Calculations on the Pt overlayer on Ru(0001) at a temperature of 250 °C and a pressure of 10000 Pa with VASP (RPBE) (remark: counted from water less hydrogen) yield an energy of oxygen in the adsorbed state of 1.92 eV.

Calculations on Cu(111) (T = 200 °C, p = 100 Pa) with our DFT code (PBE) (remark: counted from water less hydrogen) yield an energy of oxygen in the adsorbed state of 0.96 eV.